Simulation summary

## HfWV$_2$O$_8$ (P2, no. 3)
r²SCAN results
computed E$_g$: 0.00 eV